## tetragonal TiBrCl (space group P4/nmm), (101) surface plane, film thickness 10.8 Å
WC results
computed band gap: 0.7 eV